Computed values

We ran DFT (r2SCAN) on MgCuN (P4_2/mmc, tetragonal) and found that its volume per atom is 12.3 A^3/atom.